Calculated properties

gaseous C2F5CH2OH, name: 2,2,3,3,3-pentafluoro-1-propanol by CCSD(T)//ωB97X-D3(BJ) → vertical ionization potential 11.77 eV, IE_ad 11.05 eV